1. Cu3AsO6 (C2/c): r2SCAN average volume per atom 10.1 Å³ per atom
2. U2Cu4As5 (I4/mmm): r2SCAN density of states at the Fermi level 0.48 per eV per atom
3. triclinic La4Pt9Al24 (P-1, triclinic): r2SCAN number of electrons per f.u. not assigned to any atom 2.29
4. BaB12H12 (P31c), electrons: r2SCAN with spin–orbit coupling Seebeck coefficient (1e+21 cm⁻³ doping, 300 K) -113 μV K⁻¹
5. orthorhombic FeIn2SbO7 (Imma, orthorhombic): r2SCAN magnetic transition temperature (MFA) 192 K, Curie-Weiss temperature θ_CW -169 K, bandwidth of spin-wave excitations 22 meV, largest spin-wave velocity 11 km s⁻¹
6. rhombohedral K4Pu3TiS8 (R-3m, rhombohedral): r2SCAN+rVV10 μ_0M_s 0.46 T
7. orthorhombic CaIrPt (Imma, orthorhombic), 193Ir Mössbauer spectrum: r2SCAN Ir quadrupole splitting -2.74 mm/s, EFG V_zz (Ir) -17.8 ×10²¹ V/m², asymmetry parameter η of the Ir EFG tensor 0.01
8. CaSnO3 (Pnma), Sb on Sn's site, in the growth that favours it most: r2SCAN with HSE06 band edges (remark: further charges may be stable) energy of defect formation with the Fermi level at the gap centre -1.01 eV
9. hexagonal Hf4AuPN2 (P-6m2, hexagonal), 197Au Mössbauer spectrum: r2SCAN Au quadrupole splitting -6.08 mm/s, EFG V_zz (Au) -57.3 ×10²¹ V/m², asymmetry parameter η of the Au EFG tensor 0.00
10. monoclinic DyVO3 (P2_1/c, monoclinic): r2SCAN+U number of electrons in occupied 5d states per Dy atom 1.2, band center ε_5d − E_VBM of occupied Dy states -4.76 eV, number of electrons in occupied 3d states per V atom 3.1, band center ε_3d − E_VBM of occupied V states -2.46 eV, number of electrons in occupied 2p states per O atom 5.0, band center ε_2p − E_VBM of occupied O states -4.20 eV
11. PdSi3P2 (P1), holes: r2SCAN with spin–orbit coupling (remark: The undoped crystal's own electrons and holes change the coefficient by 10 μV/K or more up to 10¹⁸ per cm³ at 300 K, up to 10¹⁹ at 600 K and up to 10²⁰ at 900 K, and the second set's often at heavier doping and lower temperature too. Those values, of which some even have their sign reversed, hang on the gap, and on giving electrons and holes the same relaxation time. r2SCAN usually makes a gap too narrow. HSE06 gives these bands a gap of 0.35 eV) Seebeck coefficient (1e+18 cm⁻³ doping, 600 K) 0 μV K⁻¹
12. HfPdPtZn (I-4m2): r2SCAN EFG V_zz (Pt) -15.0 ×10²¹ V/m², asymmetry parameter η of the Pt EFG tensor 0.00, EFG V_zz (Zn) 0.02 ×10²¹ V/m²
13. tetragonal FeIr2 (I4/mmm, tetragonal): r2SCAN with spin–orbit coupling magneto-crystalline anisotropy energy density K_MCA 4.71 MJ/m³, E_MCA 1.2 meV per magnetic atom
14. monoclinic V2W3Al (C2/m, monoclinic): r2SCAN energy above the convex hull 100 meV/atom
15. orthorhombic Ba2PtAg (Amm2, orthorhombic): r2SCAN EFG V_zz (Pt) 12.4 ×10²¹ V/m², asymmetry parameter η of the Pt EFG tensor 0.44
16. orthorhombic Mn3Fe5 (Pmm2, orthorhombic): r2SCAN with spin–orbit coupling magneto-crystalline anisotropy energy density K_MCA 0.13 MJ/m³, E_MCA 0.0097 meV per magnetic atom
17. tetragonal HfSiSe (P4/nmm, tetragonal): HSE06 with spin–orbit coupling undoped thermopower S at 300 K with relaxation time inversely proportional to the DOS 4 μV K⁻¹
18. orthorhombic La5IrGe2 (Pnma, orthorhombic): r2SCAN EFG V_zz (Ir) 36.0 ×10²¹ V/m², asymmetry parameter η of the Ir EFG tensor 0.75, absolute value of eQV_zz/h at the iridium nucleus 710 MHz, frequency of the uppermost Ir NQR line 387 MHz
19. orthorhombic SrFeAl4 (Pmma, orthorhombic): r2SCAN T_N 244 K, minimum spin-wave velocity 21 km s⁻¹
20. monoclinic CdBeSe2 (Cm, monoclinic): r2SCAN Cd RMS displacement per axis at 0 K 0.045 Å, Be RMS displacement per axis at 0 K 0.071 Å, Se RMS displacement per axis at 0 K 0.042 Å
21. monoclinic KRuV2O8 (C2/m, monoclinic): r2SCAN shifted to the HSE06 gap index of refraction at 589 nm for light polarized 29° from the c-axis 2.29, principal refractive index at 589 nm (26° from a) 2.36, refractive index at 589 nm nearly normal to the ac plane 2.71
22. interface between In(101) and α-cristobalite-type SiO2(111): r2SCAN+rVV10 (remark: this method failed a lab check: a work of adhesion's change between two substrates) interfacial work of separation 0.20 J m-2, metal–substrate work of adhesion W_a (not exceeding 2σ_metal) 0.20 J m-2; vs measured: In on SiO2: work of adhesion = 0.208 J/m² (429 K, liquid metal, in ultrahigh vacuum, sessile drop)
23. monoclinic NiV(PO4)2 (P2_1/m, monoclinic): r2SCAN+U phonon contribution to the Helmholtz free energy (T = 600 K) 7 meV/atom
24. trigonal BaGaBi (P3m1, trigonal): r2SCAN+rVV10 Fermi-level density of states g(E_F) in the presence of SOC 0.012 per eV per atom